IrCuAl2 (P4/mmm), -3% biaxial strain in the (100) plane / PBE / cell volume per atom 13.4 A^3/atom
tetragonal Cl$_2$Mg (I$\bar{4}$2d) / PBE / density ρ 1.594 g/cm^3 / mean nearest-neighbour distance 2.361 angstrom / a-axis lattice constant 6.199 angstrom / unit cell dimension c 10.32 angstrom / average nearest-neighbor distance at the 4-coordinate Mg site 2.361 angstrom [experiment: Cl2Mg (R-3m): density 2.316 g/cm³ (293 K)]